Computed values

harmonic transition-state theory on rev-vdW-DF2 predicts that the reaction CH* → C* + H* on Co/Si-terminated CoSi(100) precovered with 15.4 Si per nm² (1.17 nm² cell) (remark: this method missed its lab check on clean surfaces' barriers) has a base-10 logarithm of the forward reaction rate constant in s⁻¹ at 200 °C of -7.5, a base-10 logarithm of the forward reaction rate constant in s⁻¹ at 300 °C of -3.8 and a base-10 logarithm of the forward reaction rate constant in s⁻¹ at 400 °C of -1.2.
harmonic transition-state theory on optB88-vdW//rev-vdW-DF2 predicts that the SiH3CH3* → CH3* + SiH3* step on a mixed Ni/Si-terminated NiSi(111) slab carrying 6.9 co-adsorbed Cl per nm² (1.16 nm² cell) (remark: the same calculation in rev-vdW-DF2 missed its lab check on clean surfaces' barriers; the barrier may be too high, as the path starts above the reactants' lowest state; the saddle has no imaginary mode on a rigid slab; the layer rearranges into a higher form than its reference, and a lower one may exist) has a base-10 logarithm of the forward reaction rate constant in s⁻¹ at 200 °C of -11.1, a base-10 logarithm of the forward reaction rate constant in s⁻¹ at 300 °C of -7.2, a base-10 logarithm of the forward reaction rate constant in s⁻¹ at 400 °C of -4.5 and a log₁₀ of the reaction probability per gas-surface collision at 300 °C, without blocking by the layer of -20.1.
harmonic transition-state theory on rev-vdW-DF2 gives the reaction Ni(Me-amd)2* → Ni(Me-amd)* + Me-amd* on Al/Ni-terminated NiAl(110) precovered with 2.4 Me-amd per nm² (1.64 nm² cell, Me-amd: N,N'-dimethylacetamidinate) (remark: this method missed its lab check on clean surfaces' barriers; an adsorbed state may be short-lived; the barrier may be far too high, as the path may not begin at the reactant's lowest pose; the saddle has no imaginary mode on a rigid slab; may be too fast, as any rise to the separated fragments isn't counted) a base-10 logarithm of the forward reaction rate constant in s⁻¹ at 200 °C of 7.7, a base-10 logarithm of the forward reaction rate constant in s⁻¹ at 300 °C of 8.8 and a base-10 logarithm of the forward reaction rate constant in s⁻¹ at 400 °C of 9.6.
harmonic transition-state theory on optB88-vdW//rev-vdW-DF2 gives the reaction IrF6* + B* → IrF5* + BF* on Ir(211) precovered with 3.7 B per nm² (1.09 nm² cell) (remark: the same calculation in rev-vdW-DF2 missed its lab check on clean surfaces' barriers; the barrier may be too high, as the path starts above the reactants' lowest state; may be too fast, as any rise to the separated fragments isn't counted) a log10(kf/s⁻¹) at 200 °C, per site at unit coverages of 7.0, a log10(kf/s⁻¹) at 300 °C, per site at unit coverages of 8.0 and a log10(kf/s⁻¹) at 400 °C, per site at unit coverages of 8.7.
harmonic transition-state theory on RPBE//rev-vdW-DF2 predicts that the reaction AlH3(N(CH3)3)* → AlH3* + N(CH3)3* on Al/Sc-terminated Al3Sc(111) precovered with 2.5 (MeCp) per nm² (2.03 nm² cell) (remark: the surface itself rearranges; the layer rearranges into a higher form than its reference, and a lower one may exist; it may split as it lands; may include a further rebuilding of the surface; may be too fast, as any rise to the separated fragments isn't counted; the reactant is unbound in this method, so this means little) has a base-10 logarithm of the forward reaction rate constant in s⁻¹ at 200 °C of 8.9, a base-10 logarithm of the forward reaction rate constant in s⁻¹ at 300 °C of 9.5 and a base-10 logarithm of the forward reaction rate constant in s⁻¹ at 400 °C of 9.9.
harmonic transition-state theory on RPBE//rev-vdW-DF2 gives the reaction Al(iPr-amd)(CH3)2* → Al(CH3)2* + iPr-amd* on Al/Cu-terminated η2-CuAl(001) (axes b < c < a) (iPr-amd: N,N'-diisopropylacetamidinate) (remark: the reactant is unbound in this method, so this means little) a base-10 logarithm of the forward reaction rate constant in s⁻¹ at 200 °C of 13.0, a base-10 logarithm of the forward reaction rate constant in s⁻¹ at 300 °C of 13.1 and a base-10 logarithm of the forward reaction rate constant in s⁻¹ at 400 °C of 13.1.
harmonic transition-state theory on RPBE//rev-vdW-DF2 gives CH3CH(CH3)OH(ads) → CH3C(CH3)OH(ads) + H(ads) on Ru(0001) at a CH2CHCH2 precoverage of 2.9 nm⁻² (1.02 nm² cell) (remark: may be too fast, as any rise to the separated fragments isn't counted; the reactant is unbound in this method, so this means little) a base-10 logarithm of the forward reaction rate constant in s⁻¹ at 200 °C of -1.3, a base-10 logarithm of the forward reaction rate constant in s⁻¹ at 300 °C of 1.0 and a base-10 logarithm of the forward reaction rate constant in s⁻¹ at 400 °C of 2.7.
harmonic transition-state theory on rev-vdW-DF2 gives Si2H6(ads) → SiH3SiH2(ads) + H(ads) on Si-terminated NiSi2(111), CH2CHCH2-precovered at 5.2 nm⁻² (1.15 nm² cell) (remark: this method missed its lab check on clean surfaces' barriers; the surface itself rearranges; the layer rearranges into a lower form than its reference; the layer has a lower arrangement that the search missed; counts from the reactant's rearranged layer; the search may have missed a lower arrangement of the layer) a base-10 logarithm of the forward reaction rate constant in s⁻¹ at 200 °C of -3.9, a base-10 logarithm of the forward reaction rate constant in s⁻¹ at 300 °C of -1.0 and a base-10 logarithm of the forward reaction rate constant in s⁻¹ at 400 °C of 1.1.
harmonic transition-state theory on optB88-vdW//rev-vdW-DF2 gives the decomposition of surface-bound O2 to 2 surface-bound oxygen atoms on Rh(211) already carrying 7.5 O per nm² (1.07 nm² cell) (remark: the same calculation in rev-vdW-DF2 missed its lab check on clean surfaces' barriers; an adsorbed state may be short-lived; the layer rearranges into a higher form than its reference, and a lower one may exist; no saddle, as the path falls straight to the products) a base-10 logarithm of the forward reaction rate constant in s⁻¹ at 200 °C of 12.0, a base-10 logarithm of the forward reaction rate constant in s⁻¹ at 300 °C of 12.1 and a base-10 logarithm of the forward reaction rate constant in s⁻¹ at 400 °C of 12.1.
harmonic transition-state theory on r2SCAN+rVV10//rev-vdW-DF2 predicts that the reaction Ti(CH3)2Cp2* → Ti(CH3)Cp2* + CH3* on Si-terminated C54-TiSi2(111) precovered with 13.2 H per nm² (1.82 nm² cell) (remark: the same calculation in rev-vdW-DF2 missed its lab check on clean surfaces' barriers; the surface itself rearranges; the layer rearranges into a lower form than its reference; the layer has a lower arrangement that the search missed; counts from the reactant's rearranged layer; the top may be too high, as its layer is in a higher form than the reactant's; the search may have missed a lower arrangement of the layer; may include a further rebuilding of the surface; only an estimate, as no saddle converged; may be too fast, as any rise to the separated fragments isn't counted) has a base-10 logarithm of the forward reaction rate constant in s⁻¹ at 200 °C of 1.6, a base-10 logarithm of the forward reaction rate constant in s⁻¹ at 300 °C of 3.4 and a base-10 logarithm of the forward reaction rate constant in s⁻¹ at 400 °C of 4.6.
harmonic transition-state theory on optB88-vdW//rev-vdW-DF2 predicts that the reaction SiF3CH3* → CH3* + SiF3* on Co/Si-terminated CoSi2(110) (remark: the same calculation in rev-vdW-DF2 missed its lab check on barriers; DFT didn't follow the whole path) has a base-10 logarithm of the forward reaction rate constant in s⁻¹ at 200 °C of 0.2, a base-10 logarithm of the forward reaction rate constant in s⁻¹ at 300 °C of 2.2, a base-10 logarithm of the forward reaction rate constant in s⁻¹ at 400 °C of 3.5, a log10 of the reverse rate coefficient in s⁻¹ per surface site at 300 °C, for unit coverages of the reacting species of 0.8 and a log₁₀ of the surface reaction probability per collision from the gas phase at 300 °C of -10.2.
harmonic transition-state theory on optB88-vdW//rev-vdW-DF2 gives the reaction ZrCpCl3* + AlI3* → ZrCpCl2* + AlClI3* on Al-terminated D023-ZrAl3(110) (remark: the same calculation in rev-vdW-DF2 missed its lab check on barriers; the saddle has no imaginary mode on a rigid slab; the saddle is mainly another motion than the bond's breaking; further bonds break past the saddle) a log10(kf/s⁻¹) at 200 °C, per site at unit coverages of 7.8, a log10(kf/s⁻¹) at 300 °C, per site at unit coverages of 8.5, a log10(kf/s⁻¹) at 400 °C, per site at unit coverages of 9.0 and a log10 of the reverse rate coefficient in s⁻¹ per surface site at 300 °C, for unit coverages of the reacting species of 12.6.
harmonic transition-state theory on r2SCAN+rVV10//rev-vdW-DF2 gives the reaction cyclo[CH(SiH2)CHCHCHCH]* → (Cp)* + SiH2* on Si-terminated HfSi(210) (axes b < c < a) (remark: the same calculation in rev-vdW-DF2 missed its lab check on barriers) a base-10 logarithm of the forward reaction rate constant in s⁻¹ at 200 °C of 9.5, a base-10 logarithm of the forward reaction rate constant in s⁻¹ at 300 °C of 10.3, a base-10 logarithm of the forward reaction rate constant in s⁻¹ at 400 °C of 10.9 and a log10 of the reverse rate coefficient in s⁻¹ per surface site at 300 °C, for unit coverages of the reacting species of 3.5.
harmonic transition-state theory on rev-vdW-DF2 predicts that the decomposition of adsorbed Ta(CH3)3(NH3)Cl2 to adsorbed Ta(CH3)3(NH2)Cl2 and adsorbed H on the nitrogen-terminated (10-11) face of ε-TaN (remark: this method missed its lab check on barriers; the barrier may be far too high, as the path may not begin at the reactant's lowest pose; only an estimate, as no saddle converged; further bonds break past the saddle) has a base-10 logarithm of the forward reaction rate constant in s⁻¹ at 200 °C of 1.4, a base-10 logarithm of the forward reaction rate constant in s⁻¹ at 300 °C of 3.5 and a base-10 logarithm of the forward reaction rate constant in s⁻¹ at 400 °C of 5.1.
harmonic transition-state theory on optB88-vdW//rev-vdW-DF2 predicts that the splitting of surface-bound AlH(CH3)2 into adsorbed Al(CH3)2 and one hydrogen adatom on the aluminum-terminated (100) face of RuAl precovered with 22.3 ruthenium atoms per square nanometer (1.07 nm² cell) (remark: the same calculation in rev-vdW-DF2 missed its lab check on clean surfaces' barriers; a bond is so stretched that an adsorbate may be little more than its pieces; the program warned about an electronic state; an adsorbed state may be short-lived; it may split as it lands; the layer has a lower arrangement that the search missed; the layer is metastable) has a base-10 logarithm of the forward reaction rate constant in s⁻¹ at 200 °C of 13.0, a base-10 logarithm of the forward reaction rate constant in s⁻¹ at 300 °C of 13.1 and a base-10 logarithm of the forward reaction rate constant in s⁻¹ at 400 °C of 13.1.
harmonic transition-state theory on optB88-vdW//rev-vdW-DF2 predicts that the reaction Hf(NH3)(Cp)* → Hf(Cp)* + NH3* on Hf/N-terminated HfN(100) (remark: the same calculation in rev-vdW-DF2 missed its lab check on barriers; only an estimate, as no saddle converged) has a base-10 logarithm of the forward reaction rate constant in s⁻¹ at 200 °C of 9.2, a base-10 logarithm of the forward reaction rate constant in s⁻¹ at 300 °C of 10.0, a base-10 logarithm of the forward reaction rate constant in s⁻¹ at 400 °C of 10.5 and a log10 of the reverse rate coefficient in s⁻¹ per surface site at 300 °C, for unit coverages of the reacting species of 7.3.
harmonic transition-state theory on r2SCAN+rVV10//rev-vdW-DF2 gives the reaction Al(C2H5)(Cp)* → Al(C2H5)* + (Cp)* on Al/Co-terminated CoAl(110) (remark: the same calculation in rev-vdW-DF2 missed its lab check on barriers; an adsorbate's ring lies on the surface, and has nearly left its metal; the slab's lower magnetic state isn't used) a base-10 logarithm of the forward reaction rate constant in s⁻¹ at 200 °C of 7.0, a base-10 logarithm of the forward reaction rate constant in s⁻¹ at 300 °C of 8.2 and a base-10 logarithm of the forward reaction rate constant in s⁻¹ at 400 °C of 9.0.
harmonic transition-state theory on optB88-vdW//rev-vdW-DF2 gives TaI5(ads) → TaI4(ads) + I(ads) on Al-terminated Al3Ta(110), C2H5-precovered at 5.0 nm⁻² (1.4 nm² cell) (remark: the same calculation in rev-vdW-DF2 missed its lab check on clean surfaces' barriers; the layer rearranges into a higher form than its reference, and a lower one may exist; may be too fast, as any rise to the separated fragments isn't counted) a base-10 logarithm of the forward reaction rate constant in s⁻¹ at 200 °C of 8.4, a base-10 logarithm of the forward reaction rate constant in s⁻¹ at 300 °C of 9.2 and a base-10 logarithm of the forward reaction rate constant in s⁻¹ at 400 °C of 9.7.
harmonic transition-state theory on RPBE//rev-vdW-DF2 gives *CH3CH2I → *CH3CHI + *H over Ni(111) (remark: the path may rise further; only an estimate, as no saddle converged; a reactant or product has no intact minimum; further bonds break past the saddle) a base-10 logarithm of the forward reaction rate constant in s⁻¹ at 200 °C of 6.5, a base-10 logarithm of the forward reaction rate constant in s⁻¹ at 300 °C of 7.4, a base-10 logarithm of the forward reaction rate constant in s⁻¹ at 400 °C of 8.0 and a log₁₀ of the surface reaction probability per collision from the gas phase at 300 °C of -7.7.
harmonic transition-state theory on optB88-vdW//rev-vdW-DF2 gives AlHF2* → AlF2* + H* on the Al-terminated Ni2Al3(10-11) surface (remark: the same calculation in rev-vdW-DF2 missed its lab check on barriers) a base-10 logarithm of the forward reaction rate constant in s⁻¹ at 200 °C of 8.0, a base-10 logarithm of the forward reaction rate constant in s⁻¹ at 300 °C of 8.9, a base-10 logarithm of the forward reaction rate constant in s⁻¹ at 400 °C of 9.6, a log10 of the reverse rate coefficient in s⁻¹ per surface site at 300 °C, for unit coverages of the reacting species of 10.8 and a log₁₀ of the surface reaction probability per collision from the gas phase at 300 °C of 0.0.
harmonic transition-state theory on rev-vdW-DF2 gives MoOCl3(ads) → MoCl3(ads) + O(ads) on Mo(110) at a C2H5 precoverage of 3.6 nm⁻² (1.12 nm² cell) (remark: this method missed its lab check on clean surfaces' barriers; it may split as it lands; the layer rearranges into a higher form than its reference, and a lower one may exist; only an estimate, as no saddle converged; may be too fast, as any rise to the separated fragments isn't counted) a base-10 logarithm of the forward reaction rate constant in s⁻¹ at 200 °C of 9.5, a base-10 logarithm of the forward reaction rate constant in s⁻¹ at 300 °C of 10.1 and a base-10 logarithm of the forward reaction rate constant in s⁻¹ at 400 °C of 10.4.
harmonic transition-state theory on RPBE//rev-vdW-DF2 gives the reaction Cu(hfac)(cod)* → Cu(hfac)* + cod* on Al-terminated θ-CuAl2(001) precovered with 1.6 hfac per nm² (1.83 nm² cell, cod: 1,5-cyclooctadiene, hfac: hexafluoroacetylacetonate) (remark: the surface itself rearranges; the layer rearranges into a higher form than its reference, and a lower one may exist; an adsorbed state may be short-lived; it may split as it lands; the barrier may be far too high, as the path may not begin at the reactant's lowest pose; may be too fast, as any rise to the separated fragments isn't counted; further bonds break past the saddle; the reactant is unbound in this method, so this means little) a base-10 logarithm of the forward reaction rate constant in s⁻¹ at 200 °C of 0.8, a base-10 logarithm of the forward reaction rate constant in s⁻¹ at 300 °C of 3.1 and a base-10 logarithm of the forward reaction rate constant in s⁻¹ at 400 °C of 4.7.
harmonic transition-state theory on optB88-vdW//rev-vdW-DF2 predicts that the splitting of surface-bound SiHI2 into adsorbed SiI2 and one hydrogen adatom on the silicon-terminated (110) face of Mo3Si precovered with 4.4 chlorine atoms per square nanometer (1.35 nm² cell) (remark: the same calculation in rev-vdW-DF2 missed its lab check on clean surfaces' barriers; the layer rearranges into a higher form than its reference, and a lower one may exist) has a base-10 logarithm of the forward reaction rate constant in s⁻¹ at 200 °C of 8.2, a base-10 logarithm of the forward reaction rate constant in s⁻¹ at 300 °C of 9.1 and a base-10 logarithm of the forward reaction rate constant in s⁻¹ at 400 °C of 9.7.
harmonic transition-state theory on r2SCAN+rVV10//rev-vdW-DF2 predicts that the reaction MoF5* + H* → MoF4* + HF* on Mo/N-terminated β-Mo2N(001) (remark: the same calculation in rev-vdW-DF2 missed its lab check on barriers; may include the slab's own magnetism; the path's real top is probably higher; only an estimate, as no saddle converged) has a log10(kf/s⁻¹) at 200 °C, per site at unit coverages of -6.6, a log10(kf/s⁻¹) at 300 °C, per site at unit coverages of -3.0 and a log10(kf/s⁻¹) at 400 °C, per site at unit coverages of -0.5.